Simulation summary

the study of a defect (r2SCAN+rVV10, against HSE06's band edges) predicts that Cu_i in Ag2HgSnS4 [#31] has an E_form (mid-gap Fermi level, growth conditions favoring the defect) of 0.53 eV and an interstitial E_f at EF = Eg/2 (elemental chemical potential) of 0.15 eV. DFT-r2SCAN predicts that HfTa3C2 [#164] has a Wulff shape elongation of 1, a flatness of the equilibrium crystal shape of 1.03, a Wulff area ratio A_{hkl}/A_total for the dominant form of 72 %, a ⟨γ⟩_Wulff of 2.602 J m⁻², a formation energy of a 5 nm nanoparticle of -0.374 eV atom⁻¹ and a sphericity Ψ of the equilibrium particle shape of 0.88. DFT-HSE06 predicts that RbYTe2 [P63/mmc] has a calculated band gap Eg of 2.04 eV. the study of a defect (r2SCAN, against HSE06's band edges) gives F_i in Pb3O4 [#135] an E_form (mid-gap Fermi level, growth conditions favoring the defect) of 0.86 eV and an interstitial E_f at EF = Eg/2 (elemental chemical potential) of -2.10 eV.